Compound & Case & Theory & Remark & Result \\
\hline
As_Si in C54-TiSi2(131) (Si/Ti termination, site depth 2.8 Å) & axes a < b < c & r2SCAN+rVV10 on rescaled rev-vdW-DF2 geometries & the same calculation in rev-vdW-DF2 missed its lab check on pure metals & substitution energy E_sub with AsH3 gas minus 3/2 H2 as the As reservoir and solid Si as the Si reservoir -0.65 eV; E_seg (vs. equivalent site 4.6 Å deep, negative when this site is preferred) 0.08 eV \\
Ir(100) slab with a single Cu-for-Ir substitution at 3.8 Å depth & - & rev-vdW-DF2 & this method missed its lab check on pure metals; the real surface reconstructs, unlike this one & substitution energy of Cu for Ir relative to bulk Cu and bulk Ir 0.52 eV \\
Si in place of one Mo atom 4.6 Å below the Si-terminated hexagonal MoSi2(10-11) surface & - & RPBE on rescaled rev-vdW-DF2 geometries & the same calculation in rev-vdW-DF2 missed its lab check on pure metals & substitution energy of Si for Mo relative to bulk Si and bulk Mo 4.11 eV \\
Al in place of one Rh atom 4.3 Å below the Al/Rh-terminated RhAl(110) surface & - & RPBE on rescaled rev-vdW-DF2 geometries & the same calculation in rev-vdW-DF2 missed its lab check on pure metals; run without spin, though it may be magnetic & substitution energy of Al for Rh relative to bulk Al and bulk Rh 2.57 eV \\
Si-terminated IrSi(011) slab with Cu substituted at one Si site 1.5 Å below the surface & axes b < a < c & BEEF-vdW on rescaled rev-vdW-DF2 geometries & the same calculation in rev-vdW-DF2 missed its lab check on pure metals & substitution energy of Cu for Si relative to bulk Cu and bulk Si 2.39 eV; E_seg (vs. equivalent site 4.5 Å deep, negative when this site is preferred) -0.12 eV \\
Cl in place of one Si atom 0.4 Å below the Si-terminated ZrSi2(021) surface & axes c < a < b & BEEF-vdW on rescaled rev-vdW-DF2 geometries & the same calculation in rev-vdW-DF2 missed its lab check on pure metals & E_sub (Cl from HCl(g) − ½H2(g), Si to Si(s)) -1.00 eV; E_seg (vs. equivalent site 5.3 Å deep, negative when this site is preferred) -2.93 eV \\
Al-terminated Al3Ta(110) slab with one Sb atom substituted for Al in its uppermost atomic plane & - & BEEF-vdW on rescaled rev-vdW-DF2 geometries & the same calculation in rev-vdW-DF2 missed its lab check on pure metals & substitution energy E_sub with SbH3 gas minus 3/2 H2 as the Sb reservoir and solid Al as the Al reservoir -1.67 eV; E_seg (vs. equivalent site 5.3 Å deep, negative when this site is preferred) -1.88 eV \\
Sn in place of one Rh atom 4.5 Å below the stepped Rh(211) surface & - & r2SCAN+rVV10 on rescaled rev-vdW-DF2 geometries & the same calculation in rev-vdW-DF2 missed its lab check on pure metals; the slab may have a lower magnetic state & Sn-for-Rh substitution energy vs. α-Sn(s) and Rh(s) -0.49 eV \\